At the HSE level, the (10-10) facet of AgAu2RhSc4 (space group R-3m, #166) (5.4 Å film) (remark: doubtful: it includes the strain energy of another functional's geometry) shows an E_surf of 1.35 J m⁻².

According to HSE, the (110) facet of Bi2Si2O7 (space group C2/m, #12) (16.7 Å film) has an E_surf of 0.56 J m⁻².

According to HSE, the (110) facet of CoMoNb2 (space group Fm-3m, #225) (8.8 Å film) (remark: doubtful: it includes the strain energy of another functional's geometry) has an E_surf of 2.64 J m⁻².

According to HSE, the (100) surface of Ba4LaO5 (space group I4) (17.1 Å film) (remark: doubtful: it includes the strain energy of another functional's geometry) has an E_surf of 0.40 J m⁻².

At the HSE level, the (110) facet of ordered Sr0.5Ca2.5Zn2 (space group P4/mmm, #123) (10.4 Å film) (remark: doubtful: it includes the strain energy of another functional's geometry) shows an E_surf of 0.55 J m⁻².

According to GGA-PBEsol, the (110) facet of Heusler GaCo2Fe (4.0 Å film) has an E_surf of 2.32 J m⁻².

At the r2SCAN+SOC level, the (110) facet of YLa4Mg5 (space group P4/mmm, #123) (11.0 Å film) (remark: doubtful: it includes the strain energy of another functional's geometry) shows an E_surf of 0.86 J m⁻².

According to GGA-PBEsol, the (010) facet of Bi3ScSe6 (space group P2_1/m, #11) (4.0 Å film) has an E_surf of 0.27 J m⁻².

At the MACE-MPA-0 (machine-learned potential) level, the (010) facet of W2K2O7 (space group P2_1/c, #14) (20.6 Å film) (remark: doubtful) shows an E_surf of 0.25 J m⁻².

At the r²SCAN level, the (100) facet of HgCd2Se2Te (space group Imm2, #44) (11.0 Å film) shows an E_surf of 0.26 J m⁻².

At the EAM (force field) level, the (11-20) facet of Mo3W4 (space group R3m, #160) (8.9 Å film) shows an E_surf of 2.40 J m⁻².

According to GGA-PBEsol, the (100) facet of Sn2Rh2Ce (space group P4/nmm, #129) (8.8 Å film) has an E_surf of 1.07 J m⁻².